Calculated properties

1. O vacancy with added OH near the interface of SiO2 on Si(001) (model 2), 0.8 Å deep in Si, measured from interface 1: HSE06 (remark: one site in one model; shallow levels aren't counted; a lower structure may be missing) stable charge across the gap of Si 1 e
2. GaSb in F-43m, antimony recoil atom, PKA bonded to 4 Ga, 144-atom supercell, T = 0 K, recoil about 3° off [100] and 52° from the direction to a bonded neighbor, impact parameter 2.0 Å with the Ga atom 4.7 Å ahead, single trajectory at a PKA energy of 13.1 eV: r2SCAN (remark: not checked against measurements; the atoms were still rearranging at a trajectory's end) energy stored in the relaxed damage 1.41 eV
3. 2H-phase MoTe2 (P63/mmc) with 6.25% substitution of Br for Te (dopant density 1.6×10²¹ cm⁻³), no SOC, bulk layered, periodic neutral dopants at the undoped r2SCAN+rVV10 lattice constants, m site: LAK on r2SCAN+rVV10 geometries (remark: not checked against measurements; another form is close in energy, and other methods may prefer it) shift of the valence band edge on doping (aligned at the host's cores) -0.073 eV, spectral weight kept by the valence band edge 93 %, share of the valence band edge on Br 0.5 %, spin splitting of the valence band edge (minority minus majority) 0.064 eV
4. TaCl5 adsorbed on Al-terminated Al3Ta(110) precovered with 7.2 Cl per nm², 1.4 nm² cell: optB88-vdW//rev-vdW-DF2 (remark: the same calculation in rev-vdW-DF2 missed its lab check on clean surfaces; the surface itself rearranges; the layer rearranges into a lower form than its reference; may include a further rebuilding of the surface; it binds differently on the clean surface) change in adsorption energy from the clean surface (positive if weaker) 1.47 eV
5. S at the Σ11 (113)[1-10] symmetric tilt grain boundary in fcc Au, substituting on the most open Au site, one solute atom per 0.71 nm²: r2SCAN (remark: this method missed its lab check) segregation energy from a substitutional site in bulk Au (negative if bound) -0.14 eV
6. (-111) facet of monoclinic HfO2 hydroxylated to 2.3 terminal and 2.3 bridging OH sites per nm², band of the O-H stretch of hydrogen-bonded OH bonded to two Hf (2 modes per cell) at the reacting site before the step O-H* + SiH3(NSi2H6) → O-SiH3* + disilazane, 1.3 nm² per periodic cell: PBEsol (remark: not checked against measurements) infrared intensity (per cell, field normal to the surface) 93 km/mol
7. loss of a C atom from CHC* to the Si/Ti-terminated Ti5Si3(0001) surface, leaving CH* + C*: rev-vdW-DF2 (remark: not checked against measurements; the program warned about an electronic state; an adsorbed atom has sunk below the surface) reaction energy (each species adsorbed separately) -1.99 eV
8. amorphous In-Ga mixed oxide with a molar In-to-Ga ratio of 2:1, O atom (of a hydroxyl; neighbours Ga at 1.86 Å (which has 5 O), In at 2.16 Å (5 O); H at 1.026 Å; 1.03 Å from the defect) at interstitial H (charge +1; as a hydroxyl; nearest metals In at 2.3 Å, Ga at 2.4 Å, Ga at 2.7 Å, In at 3.0 Å and In at 3.2 Å): r2SCAN with half a core hole (remark: such values missed their lab check; a learned potential made the glass) shift of the onset of the O K-edge absorption (relative to the same atom without the defect) 1.95 eV, shift of the centroid of the O K-edge absorption (relative to the same atom without the defect) 1.69 eV
9. polar orthorhombic (Pca21) HfO2 with Be on 3.12% of the cation sites and compensating vacancies on 1.56% of the O sites, (111) film at 0% biaxial strain, one quasi-random Hf31BeO63 cell, uniform polarization reversal with oxygen crossing the cation planes, through Pbcm: LDA (remark: the same calculation in r2SCAN+rVV10 missed its lab check; real films switch at far lower fields) intrinsic coercive field from the path's steepest slope (forward) 26.7 MV/cm, intrinsic coercive field from the path's steepest slope (backward) 18.8 MV/cm
10. hydrogen-terminated germanium (110) with one Ge-H bond per top-layer atom, etch step (*Ge)(*GeH)GeF2 + HF(g) + HF(g) → (*GeH)GeF3 + *GeH + HF(g) (HF breaking the Ge-Ge back bond, with a second HF as the proton's relay; once the site has reacted with 1 HF), A_cell = 1.36 nm²: RPBE//r2SCAN+rVV10 (remark: not checked against measurements) co-adsorption energy of both molecules before reaction (negative if bound) -0.47 eV, reaction energy (from the separated reactants to the separated products) -0.59 eV, reaction energy (from the separated reactants to the adsorbed products, before desorption) -0.59 eV, desorption energy of the gaseous product 0.00 eV
11. amorphous Ga-Zn mixed oxide with a molar Ga-to-Zn ratio of 1:5, O atom (neighbours Ga at 1.84 Å (which has 4 O), Zn at 1.90 Å (4 O), Zn at 1.96 Å (4 O); 3.99 Å from the defect) at an O vacancy holding two H (charge 0; as two H on metals; the missing O was bonded to 4 Zn; nearest metals Zn at 1.6 Å, Zn at 2.1 Å, Zn at 2.1 Å, Zn at 2.7 Å and Zn at 3.5 Å): LAK on r2SCAN geometries (remark: such values missed their lab check; a learned potential made the glass; includes a lasting rearrangement of the glass) quadrupole coupling C_Q of ¹⁷O 4.16 MHz, field-gradient asymmetry η 0.53
12. H interstitial close to the Si(001)/Si2N2O interface, d = 2.7 Å into Si from interface 1, N-bonded (1) for q = +1, Si-bonded (1) for q = -1: TASK (remark: one site in one model; its depth differs with its charge; the same calculation in HSE06 missed its lab check) transition level above valence band of Si (+1/-1) 0.69 eV
13. Y/V co-substituted Pca2₁ HfO2 (Y on 6.25% of cation sites, V on 6.25% of cation sites), unstressed, one Hf28Y2V2O64 SQS, uniform polarization inversion, polar → tetragonal → reversed polar: r2SCAN (remark: not checked against measurements; the tetragonal structure is distorted) switching barrier 21.9 meV per formula unit, energy of the reversed state relative to the start, with the dopants left in place -6.0 meV per formula unit, spontaneous polarization (half the charge switched along c) 39.8 μC/cm²
14. reaction Mo(N(CH3)2)4* → Mo(CH3NCH2)(N(CH3)2)3* + H* on Si-terminated tetragonal MoSi2(112) precovered with 4.8 H per nm², slab cell with a surface area of 1.65 nm²: r2SCAN+rVV10//rev-vdW-DF2 (remark: the same calculation in rev-vdW-DF2 missed its lab check on clean surfaces' barriers; the surface itself rearranges; the clean surface was searched harder than the layer; the clean surface's value is doubtful) energy of the transition state less that on the clean surface, both relative to the gas -0.37 eV
15. amorphous Ga-Zn mixed oxide with a molar Ga-to-Zn ratio of 1:2, Zn atom (bonded to 5 O; 3.84 Å from the defect) at an O vacancy (charge 0; the missing O was bonded to 1 Ga and 3 Zn; nearest metals Zn at 1.4 Å, Ga at 1.7 Å, Zn at 1.9 Å, Zn at 2.4 Å and Zn at 3.4 Å): LAK on r2SCAN geometries (remark: such values missed their lab check; a learned potential made the glass) quadrupole coupling C_Q of ⁶⁷Zn -24.0 MHz
16. dissociation of adsorbed N2H4 into 2 adsorbed NH2 on Mo(110) with 4.5 preadsorbed N(CH3)2 per nm², slab cell with a surface area of 1.12 nm²: r2SCAN+rVV10//rev-vdW-DF2 (remark: the same calculation in rev-vdW-DF2 missed its lab check on clean surfaces' barriers; the layer rearranges into a higher form than its reference, and a lower one may exist; the barrier may be too high, as the path starts above the reactants' lowest state) activation barrier from the adsorbed reactant 0.90 eV, reverse activation barrier from the separately adsorbed products 3.99 eV